Crystal	Symmetry	System	Functional	Remark	Result
amorphous In-Ga-Zn oxide (In:Ga:Zn = 1:3:2)	-	metal atom (of those within 4 Å) whose 1s level changes most at an O vacancy (charge +2)	r²SCAN ΔSCF	not checked against measurements; a learned potential made the glass; without the cell's charged background, about 0.2 eV higher per unit of positive charge; some sites include a lasting rearrangement of the glass	average Ga 2p binding energy shift for 7 sites occupied by Ga, with respect to the Ga average in the defect-free film 0.67 eV; Ga 2p binding energy minus its mean value in the defect-free film (minimum over 7 Ga sites) 0.42 eV; XPS binding-energy shift of Ga 2p from the gallium average in the defect-free film (highest value among 7 sites where the probed atom is Ga) 0.84 eV
Ni-doped m-Hf$_{0.5}$Zr$_{0.5}$O$_2$ (P21/c), 6.25 cat% Ni, with 3.12% compensating O vacancies	-	fully relaxed, single Hf$_{15}$Zr$_{15}$Ni$_2$O$_{62}$ SQS	r²SCAN+rVV10	not checked against measurements	shortest pseudocubic lattice parameter 5.117 Å; second-longest pseudocubic lattice parameter 5.180 Å; longest pseudocubic lattice constant 5.281 Å
a-InGaO (In:Ga = 3:1)	-	Ga atom (bonded to 4 O; 3.32 Å from the defect) at an O vacancy holding two H (charge +2; as one H on metal and a hydroxyl; the missing O was bonded to 1 In and 2 Ga; nearest metals Ga at 1.7 Å, Ga at 2.2 Å, In at 2.4 Å, In at 3.2 Å and Ga at 3.4 Å)	LAK on r²SCAN geometries	such values missed their lab check; a learned potential made the glass; includes a lasting rearrangement of the glass	⁷¹Ga quadrupole coupling C_Q (eQV_zz/h) 15.4 MHz
orthorhombic nickel monosilicide (NiSi)	Pnma	vacancy-mediated Fe diffusion, replacing nickel, paired with a nickel vacancy, b the shortest and c the longest axis	optB86b-vdW on r²SCAN geometries	not checked against measurements; an upper bound; activation energies built on it missed their lab check	activation energy for migration in the [010] direction 2.65 eV; upper-bound activation energy for migration in three dimensions 3.14 eV; highest saddle-point energy for solute jumps, relative to the most stable solute–vacancy pair 2.65 eV
P63mc ZnO containing 1.2×10²¹ cm⁻³ of Br_O substitutional defects (2.78% of O sites)	-	periodically repeated neutral dopants, lattice constants fixed at the undoped r2SCAN values, no SOC	TASK on r²SCAN geometries	the same calculation in HSE06 missed its lab check	optical effective mass along the c axis (undoped host, rigid bands, same electron concentration) 0.447 m₀; optical effective mass perpendicular to the c axis (undoped host, rigid bands, same electron concentration) 0.467 m₀
*Al(CH$_3$CH(CH$_2$)CH$_3$)3I → *Al(CH$_3$CH(CH$_2$)CH$_3$)2I + *CH$_3$CH(CH$_2$)CH$_3$ on Al$_3$Sc(111) (Al/Sc termination)	-	-	harmonic transition-state theory on optB88-vdW//rev-vdW-DF2	the same calculation in rev-vdW-DF2 missed its lab check on barriers; an adsorbate has partly split	200 °C forward rate constant, log10(k/s⁻¹) 6.4; 300 °C forward rate constant, log10(k/s⁻¹) 7.4; 400 °C forward rate constant, log10(k/s⁻¹) 8.1; log₁₀(k_−1/s⁻¹), reverse step, per site with θ = 1 for each reacting adsorbate, T = 300 °C 3.2
gaseous [NbF5]2	-	-	PBE0-D3(BJ)	-	shortest Nb–F bond distance between the central atom and a ligand 1.821 Å; largest Nb-F separation between central Nb and a ligand F 2.090 Å; IAO partial charge of the central Nb atom 2.19 e; Bader charge of the central Nb atom 3.16 e; intramolecular distance between the two central atoms 3.412 Å
dissociative ionization of gaseous W(CO)$_2$(PH$_3$) by electron impact to give W(CO)$_2$ + PH$_3$⁺ + 2 e⁻	-	-	ωB97M-V//ωB97X-D3(BJ)	not checked against measurements	0 K thermochemical limit for the reaction 11.69 eV
monoclinic zirconia	-	substitutional Cr on the Zr site, minimum-energy configuration at every charge state	DFT-HSE06	the supercell may bias an open shell's anisotropy; not checked against measurements	ε(-1/-2) − E$_{VBM}$ at ΔV/V = -1.5% (hydrostatic) 4.570 eV; ε(-1/-2) − E$_{VBM}$ at ΔV/V = +1.5% (hydrostatic) 4.331 eV; (-1/-2) charge transition level above the VBM at -2% biaxial strain in the (001) plane 4.971 eV; (-1/-2) charge transition level above the VBM at +2% biaxial strain in the (001) plane 4.025 eV; (-1/-2) charge transition level above the VBM at -1% strain under uniaxial stress along [100] 4.506 eV; (-1/-2) charge transition level above the VBM at +1% strain under uniaxial stress along [100] 4.392 eV
freestanding (011)-oriented monoclinic HfO$_2$ (P21/c) thin film with a thickness of 7 cation layers	-	clean slab	HSE06 on r²SCAN+rVV10 geometries	not checked against measurements; the k-mesh can miss a band edge	ionisation energy on the higher-vacuum-level side 7.19 eV; IP (surface with the lower vacuum level) 6.68 eV; higher-vacuum-level-side electron affinity 2.17 eV; E$_{EA}$ on the low-vacuum-level side of the slab 1.66 eV; calculated VBM–CBM gap (counting any surface states) 5.02 eV
tetragonal niobium arsenide (NbAs)	I4$_1$md	freestanding 0.8-nm-diameter nanowire oriented along the [110] direction, wire stoichiometry Nb$_7$As$_7$, 14 atoms in the 1D unit cell, temperature 300 K, axial current flow	PBEsol + non-self-consistent spin-orbit coupling on rescaled r²SCAN geometries	not checked against measurements; partly reconstructed from the ideal cut	ballistic quantum conductance at ΔE$_F$ = -0.2 eV 2.65 G₀; ballistic quantum conductance at ΔE$_F$ = -0.1 eV 2.72 G₀; ballistic quantum conductance at ΔE$_F$ = +0.1 eV 2.72 G₀; ballistic quantum conductance at ΔE$_F$ = +0.2 eV 2.85 G₀
gaseous ZrCp2Me⁺	-	singlet, cation of: bis(cyclopentadienyl)(methyl)zirconium	ωB97X-D3(BJ)	-	shortest Zr–C bond length (central atom to ligand) 2.189 Å; longest center-to-ligand Zr–C distance 2.471 Å; C–Zr–Cp(centroid) angle 108 deg; Cp(centroid)–Zr–Cp(centroid) angle 138 deg
wurtzite GaN with B on 20.8% of the cation sites	-	stress-free, one quasi-random Ga38B10N48 cell, single domain	DFT-HSE06	the same calculation in r2SCAN+rVV10 missed its lab check; functionals disagree widely	d$_{33}$ 1.0 pm/V; piezoelectric strain coefficient d33,f of a laterally clamped film, along c 0.51 pm/V
rutile cell of 12 TiO$_2$ formula units with 2 Ti replaced with La and 1 O atom removed	-	minimum-energy configuration among those examined, no residual stress, sp. gr. P1, rutile parent-cell axes (a ≤ b)	r²SCAN+rVV10	not checked against measurements; the rutile cell is probably only metastable; the rutile cell is partly reconstructed; the rutile cell can't hold a distortion that may lower it	lattice parameter a 4.503 Å; unit cell parameter b 4.707 Å; c 3.222 Å; V$_f$.u. 33.95 Å^3; greatest deviation of any interaxial angle from 90° 4.9 deg
bimolecular gas-phase abstraction step H + SiH$_4$ → SiH$_3$ + H$_2$	-	-	r²SCAN-D4//ωB97X-D3(BJ)	-	enthalpy of reaction at 298 K -61.6 kJ/mol
an adlayer of NH on Pt(111)	-	1.29 nm² cell	rev-vdW-DF2	the surface itself rearranges; at best metastable in rev-vdW-DF2	average formation energy per adsorbate at a coverage of 14.0 nm⁻², relative to gas-phase NH$_3$ and H$_2$ 1.78 eV
gas-phase dissociative ionization e⁻ + InMe2(OAc) → InMe(OAc) + CH3⁺ + 2 e⁻	-	-	r²SCAN-D4//ωB97X-D3(BJ)	not checked against measurements	0 K thermochemical limit for the reaction 12.64 eV
alpha-quartz SiO2	P3221	B on Si's site next to P on Si's site, charge 0, C1 symmetry, local vibrational mode: the 5th highest of 6, in a phonon gap	DFT-r2SCAN	-	normalized kinetic energy distribution (KED) weight in the mode for a neighboring O atom 1.38 Å away from the defect's B 0.25; mode kinetic energy fraction on the top contributor of 3 nearby Si atoms 0.24; kinetic energy distribution (KED) fraction for the B atom in the defect 0.20; fractional contribution to the mode's kinetic energy from the larger contributor of 2 oxygen atoms 1.37 Å from the defect's boron 0.08; mode kinetic energy fraction on the 2nd-largest contributor of 3 nearby Si atoms 0.08; KE(O)/KE(mode) for O at 1.37 Å from defect B (lower ratio of 2 such atoms) 0.06
beta-Ga2O3	C2/m	Au on Ga's site, octahedral Ga site, charge +2	DFT-r2SCAN	-	Au off-site displacement Δr 0.07 Å
peroxo species hosting self-trapped holes (charge state +2) in amorphous In-Ga-Zn-O (cation composition 1:1:2)	-	on atoms within a few Å of an O site at the top of the valence band, originally bonded to Zn at 1.93 Å, In at 2.13 Å, Zn at 2.15 Å, In at 2.45 Å, Fermi level at the conduction band minimum, against the perfect film	HSE06 (relaxed in HSE06)	a learned potential made the glass; not checked against measurements, and a related check on crystals missed; one site in one model; includes a lasting rearrangement of the glass	defect formation energy E^f[X^q] for q = +2 4.06 eV
amorphous In-Ga-Zn-O (In:Ga:Zn = 4:2:3)	-	O atom (bonded to 1 In, 1 Ga and 1 Zn; 2.89 Å from the defect) at interstitial H (charge +1; as a hydroxyl; nearest metals Zn at 2.3 Å, Zn at 2.4 Å, Zn at 2.8 Å, In at 2.9 Å and Zn at 2.9 Å)	DFT-r2SCAN	not checked against measurements; a learned potential made the glass; without the cell's charged background, about 0.2 eV higher per unit of positive charge; with the core hole its sign may differ	initial-state O 1s core-level binding energy shift relative to the O average in the defect-free film -0.12 eV; O 1s binding energy shift without final-state effects, relative to the same atom in the absence of the defect -0.17 eV
polar o-HfO$_2$ with 6.25% of the cations replaced by Ti	-	film constrained in plane to the (111) net of the polar phase, biaxially strained by -1%, own lowest-energy orientation, alloy modeled by one Hf$_{30}$Ti$_2$O$_{64}$ SQS	r²SCAN+rVV10	-	ECN(Ti) 6.2; average bond length of Ti 2.024 Å; ECN(Hf) 6.8; average bond length of Hf 2.122 Å; ECN(O) 3.4; average bond length of O 2.113 Å
wurtzite Ga0.75Sc0.25N with Lu on 12.5% of the cation sites	-	stress-free, one quasi-random Ga30Sc12Lu6N48 cell	DFT-HSE06	the same calculation in r2SCAN+rVV10 missed its lab check	ordinary component of the high-frequency dielectric tensor, E ⊥ c 5.40; ε$_∞$ parallel to c 5.58
amorphous In-Ga-Zn-O (In:Ga:Zn = 2:2:1)	-	O atom (of a hydroxyl; neighbours In at 2.12 Å (which has 6 O), In at 2.25 Å (4 O), In at 2.43 Å (6 O); H at 0.969 Å; 0.97 Å from the defect) at interstitial H (charge -1; as a hydroxyl; nearest metals Ga at 2.7 Å, In at 2.7 Å, In at 2.8 Å, In at 2.9 Å and In at 3.1 Å)	DFT-r2SCAN	not checked against measurements; a learned potential made the glass; metals trap two of the electrons, and in HSE06 such forms are almost never as stable as charge +1; without the cell's charged background, about 0.2 eV higher per unit of positive charge; with the core hole its sign may differ	initial-state O 1s core-level binding energy shift relative to the O average in the defect-free film 0.20 eV; O 1s binding energy shift without final-state effects, relative to the same atom in the absence of the defect 0.63 eV